Simulation summary

When the (100) face of sodium indium bromide Na<sub>4</sub>InBr<sub>5</sub> in I4/m, tetragonal (4.8 Å thick) is calculated with r2SCAN, the E<sub>vac</sub> − E<sub>CBM</sub> is 2.42 eV.
We ran r2SCAN on the (110) face of lead tin sulfide Pb<sub>5</sub>SnS<sub>6</sub> in P2/m, monoclinic (10.8 Å thick) and found that its E<sub>vac</sub> − E<sub>CBM</sub> is 3.95 eV.
When the (11-20) face of sodium rhodium sulfide NaRhS<sub>2</sub> in P-3m1, trigonal (10.8 Å thick) is calculated with r2SCAN, the E<sub>vac</sub> − E<sub>CBM</sub> is 4.32 eV.
When a sheet of Nb2Mo3S7Se3 in Cm (1 layer) is calculated with HSE06+D3(BJ) (remark: doubtful), the E<sub>vac</sub> − E<sub>CBM</sub> is 5.79 eV.
We ran HSE06 on the (100) face of cesium actinium fluoride CsAc<sub>2</sub>F<sub>7</sub> in Cmmm, orthorhombic (15.5 Å thick) and found that its E<sub>vac</sub> − E<sub>CBM</sub> is 1.32 eV.
When an isolated sheet of Ag<sub>2</sub>CdP<sub>2</sub>S<sub>6</sub> in C2/c, monoclinic (layer count 1) is calculated with LDA, the E<sub>vac</sub> − E<sub>CBM</sub> is 4.40 eV.
We ran r2SCAN+SOC on the (11-20) face of silver gallium telluride (AgGaTe<sub>2</sub>) in R3m, rhombohedral (11.1 Å thick) and found that its E<sub>vac</sub> − E<sub>CBM</sub> is 4.51 eV.
We ran HSE06 on the (010) face of magnesium fluoride (MgF<sub>2</sub>) in Pbcn, orthorhombic (11.1 Å thick) and found that its E<sub>vac</sub> − E<sub>CBM</sub> is 1.55 eV.
We ran LDA on the Ge<sub>5</sub>S<sub>2</sub>Se<sub>2</sub>Te(11-20) surface in R3m, rhombohedral (7.8 Å thick) and found that its E<sub>vac</sub> − E<sub>CBM</sub> is 4.21 eV.
When the (100) surface of In5GaSb6 in C2 (13.7 Å film) is calculated with r2SCAN+D4, the E<sub>vac</sub> − E<sub>CBM</sub> is 3.97 eV.
We ran LDA on the (010) surface of In2AlSb3 in Imm2 (20.3 Å film) and found that its E<sub>vac</sub> − E<sub>CBM</sub> is 4.32 eV.
We ran LDA on an isolated sheet of RhTeBr in C2/m, monoclinic (layer count 1) and found that its E<sub>vac</sub> − E<sub>CBM</sub> is 4.58 eV.
We ran r2SCAN+rVV10 on the (100) face of cadmium telluride (CdTe) in Pbca, orthorhombic (7.8 Å thick) and found that its E<sub>vac</sub> − E<sub>CBM</sub> is 4.30 eV. In experiments on CdTe (F-43m), the electron affinity is 4.28 eV (p-type).
When a 2D slab of AlCl3 (aluminium trichloride) in R-3 (3 layers) is calculated with HSE06+D3, the E<sub>vac</sub> − E<sub>CBM</sub> is 1.88 eV.
When the In<sub>3</sub>Al<sub>2</sub>N<sub>3</sub>P<sub>2</sub>(010) surface in Cm, monoclinic (3.6 Å thick) is calculated with optB88-vdW, the E<sub>vac</sub> − E<sub>CBM</sub> is 3.65 eV.
We ran r2SCAN+D3(BJ) on the TiGeO<sub>4</sub>(100) surface in C2/m, monoclinic (4.7 Å thick) and found that its E<sub>vac</sub> − E<sub>CBM</sub> is 4.07 eV.
We ran HSE06 on the (11-20) surface of MgCd2HgTe4 in R3m (6.9 Å film) and found that its E<sub>vac</sub> − E<sub>CBM</sub> is 3.55 eV.
When the (100) face of potassium sodium vanadium oxide KNa<sub>2</sub>VO<sub>4</sub> in I-42m, tetragonal (8.6 Å thick) is calculated with PBEsol, the E<sub>vac</sub> − E<sub>CBM</sub> is 2.73 eV.
We ran PBEsol on the (001) face of rubidium cadmium fluoride Rb<sub>2</sub>CdF<sub>4</sub> in I4/mmm, tetragonal (6.9 Å thick) and found that its E<sub>vac</sub> − E<sub>CBM</sub> is 1.74 eV.
When the (100) face of rubidium antimonide RbSb in P2<sub>1</sub>2<sub>1</sub>2<sub>1</sub>, orthorhombic (10.8 Å thick) is calculated with PBEsol, the E<sub>vac</sub> − E<sub>CBM</sub> is 2.94 eV.
We ran WC on a sheet of ZrS2Br2 and found that its E<sub>vac</sub> − E<sub>CBM</sub> is 4.58 eV.
We ran HSE06 on an isolated sheet of cobalt bromide (CoBr<sub>2</sub>) in P-3m1, trigonal (number of layers: 4) and found that its E<sub>vac</sub> − E<sub>CBM</sub> is 3.96 eV.
When the InGa<sub>3</sub>N<sub>3</sub>As(010) surface in Cm, monoclinic (5.2 Å thick) is calculated with HISS, the E<sub>vac</sub> − E<sub>CBM</sub> is 4.24 eV.
We ran HSE06 on the (100) surface of LaFe2AlO6 in Imm2 (8.4 Å film) and found that its E<sub>vac</sub> − E<sub>CBM</sub> is 4.53 eV.